Simulation summary

MnCs₂Cl₆ (Fm3̄m), (110)-oriented surface, film thickness 3.6 Å
functional: WC
net magnetic moment μ: 0.33 μ_B/atom

Ni₆Ge₂Si (P6̄2m), (101̄0)-oriented surface, film thickness 5.6 Å
functional: HSE06 hybrid DFT
remark: doubtful: it includes the strain energy of another functional's geometry
surface energy σ: 1.90 J m⁻²